When an O atom (in C2H8NOSi; bonded to H and Si; accepting an H bond from O, donating an H bond to O) of the adsorbed product of the step O-SiH(NMe2)2* + H2O → O-SiH(NMe2)(OH)* + HNMe2 (earlier: SiH(NMe2)3 binds at O-H and loses NMe2 as HNMe2) on α-cristobalite SiO2(101) slab with single (Q3) silanols at a coverage of 4.9 nm⁻² (0.61 nm⁻² coverage) is calculated with r2SCAN on r2SCAN+rVV10 geometries (remark: the product may have lower forms), the Bader charge of O (ground state) is -1.47 e, the Bader charge of O (with the core hole, counting its charge) is -0.86 e and the adsorbate's gain of Bader electrons with the core hole (which overstates the charge transfer) is 0.12.
We ran r2SCAN on r2SCAN+rVV10 geometries on a surface O atom (bonded to H and Hf, and to Hf of the adsorbate; level with the adsorbate-free surface's top heavy atom; one of 2 alike) beside intact adsorbed HfCl4 on amorphous HfO2 with 6.7 OH per nm² (coverage 0.84 per nm²) (remark: one small patch, and a learned potential made the glass) and found that its Bader charge of O (ground state) is -1.33 e and its Bader charge of O (with the core hole, counting its charge) is -0.82 e.
We ran r2SCAN on an oxygen divacancy (V_O–V_O) in α-alumina in R-3c, #167 (charge -2, atom: O with 3 Al at 1.79 to 1.85 Å, 2.5 Å from the defect) (remark: leaves out electrons in basins with no nucleus) and found that its Bader charge of O (ground state) is -1.66 e and its change in the Bader charge of O (from the perfect crystal) is 0.01 e.